DFT results

- single ruthenium adatom on Cu(100) whose surface layer is a quarter Mg: GGA-PBEsol (remark: the same calculation in r2SCAN+rVV10 missed its lab check on metal adatoms; the adatom is metastable, as it's lower once it enters or rearranges the surface; the added element's arrangement is assumed) adsorption energy from the free atom (negative if bound) -4.559 eV
- single ruthenium adatom on W(110) whose surface layer is a quarter Sb: RPBE (remark: the same calculation in r2SCAN+rVV10 missed its lab check on metal adatoms; the adatom is metastable, as it's lower once it enters or rearranges the surface; the adatom is partly embedded, or the surface buckles under it; the added element's arrangement is assumed) adsorption energy from the free atom (negative if bound) -5.344 eV